Formula; Symmetry; System; Method; Remark; Surface energy σ [J m⁻²]
(SF3)(BF4); P213, No. 198; (110) face; r2SCAN+rVV10; perhaps lowered by a distortion; 0.15
LiBiO2(100); P21/c, No. 14; -; r2SCAN+rVV10; -; 0.22
AlN(120); Pmn21, No. 31; -; r²SCAN; -; 2.55
CuAlSi2As4(210); Pc, No. 7; -; r²SCAN; -; 0.74
Pd5Ag3Au4(001); P-4m2, No. 115; -; r²SCAN; -; 1.32
Na2Ba2O(0001); P63/mmc, No. 194; -; r²SCAN; -; 0.26
2H-CuInO2(11-20); P63/mmc, No. 194; -; r2SCAN+U; -; 1.07
Sr2Bi2CuTi3O12; C2; (101) surface; r²SCAN; -; 0.83